We ran r²SCAN on Y3HgTe2 (space group Immm) and found that its λ_ep⟨(ħω)²⟩ with the r²SCAN functional is 38 meV² and its logarithmic moment ω_log of the Eliashberg spectral function at the r2SCAN level is 9.8 meV.